Simulation summary

Task: estimate the transition-state theory on ωB97M-V//r²SCAN+rVV10 result for tricarbonyl(trimethylenemethane)ruthenium adsorbed on a full inhibitor layer of bis(dimethylamino)dimethylsilane (bound by SiMe2(NMe2)2 + H* → SiC4H12N* + C2H7N; 0.7 per nm²) on methylated amorphous SiO2 (a model of SiOCH), with 2.8 Si-CH3 and 1.4 OH per nm² (1.45 nm² cell) (remark: not checked against measurements; one patch of a glass that a learned potential made; the slab may have a lower form; with estimated vibrations).
Answer: Arrhenius E_des for intact molecular desorption at 250 °C 0.51 eV, log10(k_des/s⁻¹) for molecular desorption at 150 °C 11.4 and log10(k_des/s⁻¹) for molecular desorption at 250 °C 12.6

Task: estimate the transition-state theory on optB88-vdW//r²SCAN+rVV10 result for pyrrole adsorbed on amorphous Si3N4 with 4.3 NH2 and 4.3 NH per 100 Å² of surface (1.16 nm² of surface per supercell) (remark: not checked against measurements; one patch of a glass that a learned potential made; the slab has a lower form).
Answer: Arrhenius E_des for intact molecular desorption at 250 °C 0.71 eV, log10(k_des/s⁻¹) for molecular desorption at 150 °C 7.7, log10(k_des/s⁻¹) for molecular desorption at 250 °C 9.3, log10(k_des/s⁻¹) for molecular desorption at 350 °C 10.4 and log10(k_des/s⁻¹) for molecular desorption at 450 °C 11.2

Task: estimate the transition-state theory on ωB97M-V//r²SCAN+rVV10 result for dimethylbis(methylcyclopentadienyl)hafnium adsorbed on a full inhibitor layer of acetic acid (bound by AcOH + OH* → C2H3O2* + H2O; 6.7 per nm²) on amorphous HfO2 film surface with an areal OH density of 6.7/nm² (1.19 nm² of surface per supercell) (remark: not checked against measurements; one patch of a glass that a learned potential made; with estimated vibrations).
Answer: Arrhenius E_des for intact molecular desorption at 250 °C 0.88 eV, log10(k_des/s⁻¹) for molecular desorption at 150 °C 7.8, log10(k_des/s⁻¹) for molecular desorption at 250 °C 9.9 and log10(k_des/s⁻¹) for molecular desorption at 350 °C 11.2

Task: estimate the transition-state theory on optB88-vdW//r²SCAN+rVV10 result for tetrakis(tert-butoxo)hafnium adsorbed on a full inhibitor layer of ethanol (bound by EtOH → C2H5O* + ½ H2; 4.7 per nm²) on Cu(111) (clean surface) (1.48 nm² of surface per supercell) (remark: not checked against measurements; the inhibitors move aside, over an unknown barrier; with estimated vibrations).
Answer: Arrhenius E_des for intact molecular desorption at 250 °C 1.13 eV, log10(k_des/s⁻¹) for molecular desorption at 150 °C 7.4, log10(k_des/s⁻¹) for molecular desorption at 250 °C 10.0 and log10(k_des/s⁻¹) for molecular desorption at 350 °C 11.7

Q: What does transition-state theory on r²SCAN+rVV10 give for tetrakis(ethylmethylamido)hafnium adsorbed on a full inhibitor layer of acetylacetone (enol) (bound by Hacac → C5H7O2* + ½ H2; 2.7 per nm²) on bare W(110) (1.48 nm² cell) (remark: not checked against measurements; with estimated vibrations)?
A: The Arrhenius E_des for intact molecular desorption at 250 °C is 0.78 eV, the log10(ν_des / s⁻¹) for desorption of the intact molecule at 250 °C is 20.4, the log10(k_des/s⁻¹) for molecular desorption at 150 °C is 11.1 and the log10(k_des/s⁻¹) for molecular desorption at 250 °C is 12.9.

Q: What does transition-state theory on r²SCAN+rVV10 give for MoO2Cl2 adsorbed on a full inhibitor layer of 1,3-dimethylimidazol-2-ylidene (bound by IMe → C5H7N2* + ½ H2; 3.4 per nm²), less one molecule per cell, on clean (100) surface of TiN (1.78 nm² of surface per supercell) (remark: not checked against measurements; its electronic state is in doubt; with estimated vibrations)?
A: The Arrhenius E_des for intact molecular desorption at 400 °C is 4.70 eV, the log10(ν_des / s⁻¹) for desorption of the intact molecule at 400 °C is 19.1, the log10(k_des/s⁻¹) for molecular desorption at 250 °C is -26.2, the log10(k_des/s⁻¹) for molecular desorption at 400 °C is -16.1 and the log10(k_des/s⁻¹) for molecular desorption at 550 °C is -9.7.

Task: estimate the transition-state theory on r²SCAN+rVV10 result for bis(ethylcyclopentadienyl)ruthenium adsorbed on a full inhibitor layer of (dimethylamino)trimethylsilane (bound by SiMe3(NMe2) + H* → SiC3H9* + C2H7N; 2.7 per nm²), less one molecule per cell, on amorphous Al2O3 with 7.2 OH per nm² (1.11 nm² cell) (remark: not checked against measurements; one patch of a glass that a learned potential made; the slab has a lower form; with estimated vibrations).
Answer: Arrhenius E_des for intact molecular desorption at 250 °C 0.81 eV, log10(ν_des / s⁻¹) for desorption of the intact molecule at 250 °C 18.2, log10(k_des/s⁻¹) for molecular desorption at 150 °C 8.6, log10(k_des/s⁻¹) for molecular desorption at 250 °C 10.4 and log10(k_des/s⁻¹) for molecular desorption at 350 °C 11.7

Q: What does transition-state theory on rev-vdW-DF2//r²SCAN+rVV10 give for MoO2Cl2 adsorbed on a full inhibitor layer of 3-hexyne (bound by hexyne → C6H9* + ½ H2; 3.3 per nm²), less one molecule per cell, on Mo(110) (clean surface) (1.54 nm² of surface per supercell) (remark: not checked against measurements; with estimated vibrations)?
A: The Arrhenius E_des for intact molecular desorption at 400 °C is 3.98 eV, the log10(k_des/s⁻¹) for molecular desorption at 250 °C is -20.2, the log10(k_des/s⁻¹) for molecular desorption at 400 °C is -11.6 and the log10(k_des/s⁻¹) for molecular desorption at 550 °C is -6.2.

Task: estimate the transition-state theory on r²SCAN+rVV10 result for (cyclopentadienyl)tris(dimethylamido)hafnium adsorbed on a full inhibitor layer of CF3COOH (bound by CF3COOH → C2O2F3* + ½ H2; 6.3 per nm²) on bare Ru(0001) (1.57 nm² cell) (remark: not checked against measurements; the adsorbed precursor is ionized, so this holds only at about one per cell; with estimated vibrations).
Answer: Arrhenius E_des for intact molecular desorption at 250 °C 0.79 eV, log10(ν_des / s⁻¹) for desorption of the intact molecule at 250 °C 19.1, log10(k_des/s⁻¹) for molecular desorption at 150 °C 9.7, log10(k_des/s⁻¹) for molecular desorption at 250 °C 11.5 and log10(k_des/s⁻¹) for molecular desorption at 350 °C 12.7